At the LAK on r2SCAN geometries level, a Ga atom (bonded to 4 O; 2.35 Å from the defect) at an O vacancy holding two H (charge +2; as one H on metal and a hydroxyl; the missing O was bonded to 2 In and 1 Ga; nearest metals Ga at 1.9 Å, In at 2.3 Å, In at 2.4 Å, In at 3.4 Å and Ga at 3.5 Å) in amorphous indium-gallium oxide (1:2 In:Ga) (remark: such values missed their lab check; a learned potential made the glass; includes a lasting rearrangement of the glass; the sign means little, as η is near 1) shows a ⁷¹Ga QCC (C_Q) of -16.6 MHz. At the r2SCAN with semicore states level, a Ga atom (bonded to 4 O at 1.85 to 1.87 Å) in amorphous gallium-zinc oxide (5:1 Ga:Zn) (undefected host, quenched structure no. 8) (remark: such values missed their lab check; a learned potential made the glass) shows a ⁷¹Ga QCC (C_Q) of 12.4 MHz. At the DFT (r2SCAN) level, a Ga atom (bonded to 4 O; to 5 O without the defect; 2.27 Å from the defect) at an O vacancy (charge 0; the missing O was bonded to 3 Ga; nearest metals Ga at 2.2 Å, Ga at 2.3 Å, Ga at 2.3 Å, Zn at 2.8 Å and Ga at 3.1 Å) in a-InGaZnO (In:Ga:Zn = 1:4:1) (remark: such values missed their lab check; a learned potential made the glass; includes a lasting rearrangement of the glass) shows a ⁷¹Ga QCC (C_Q) of 14.3 MHz and a η (EFG) of 0.72. According to DFT (r2SCAN), a Ga atom (bonded to 4 O; 3.78 Å from the defect) at an O vacancy with one H 3.5 Å away (charge -1; as H on metal; the missing O was bonded to 2 Ga and 1 Zn; the metals nearest to the vacant site are Ga at 1.3 Å, Ga at 1.8 Å, Zn at 2.1 Å, Ga at 3.2 Å and Ga at 3.5 Å) in amorphous gallium-zinc oxide (2:1 Ga:Zn) (remark: such values missed their lab check; a learned potential made the glass; metals trap two of the electrons; the sign means little, as η is near 1) has a ⁷¹Ga QCC (C_Q) of -14.2 MHz and a η (EFG) of 0.90. According to HSE06 on r2SCAN geometries, a Ga atom (bonded to 5 O; to 4 O without the defect; 2.70 Å from the defect) at interstitial H (charge -1; as a hydroxyl; nearest metals Ga at 2.5 Å, Ga at 2.5 Å, Ga at 2.7 Å, Ga at 2.9 Å and Ga at 3.1 Å) in glassy Ga2O3 (remark: such values missed their lab check; a learned potential made the glass; metals trap two of the electrons) has a ⁷¹Ga QCC (C_Q) of -19.7 MHz. According to LAK on r2SCAN geometries, a Ga atom (bonded to 5 O; 3.07 Å from the defect) at interstitial H (charge -1; as a hydroxyl; nearest metals Ga at 2.2 Å, In at 2.6 Å, Ga at 2.8 Å, Ga at 2.8 Å and Ga at 3.1 Å) in amorphous indium-gallium oxide (1:5 In:Ga) (remark: such values missed their lab check; a learned potential made the glass; metals trap two of the electrons, and in HSE06 such forms are almost never as stable as charge +1; includes a lasting rearrangement of the glass) has a ⁷¹Ga QCC (C_Q) of 14.4 MHz. At the LAK on r2SCAN geometries level, a Ga atom (bonded to 5 O; 3.22 Å from the defect) at interstitial H (charge -1; as a hydroxyl; nearest metals Ga at 2.5 Å, In at 2.7 Å, Ga at 2.9 Å, In at 2.9 Å and Ga at 3.1 Å) in a-InGaZnO (In:Ga:Zn = 2:3:1) (remark: such values missed their lab check; a learned potential made the glass; metals trap two of the electrons, and in HSE06 such forms are almost never as stable as charge +1) shows a ⁷¹Ga QCC (C_Q) of 14.0 MHz. At the r2SCAN with semicore states level, a Ga atom (bonded to 5 O at 1.83 to 2.01 Å) in amorphous In-Ga-Zn oxide (In:Ga:Zn = 1:2:1) (defect-free, quenched sample 8) (remark: such values missed their lab check; a learned potential made the glass) shows a ⁷¹Ga QCC (C_Q) of -8.8 MHz.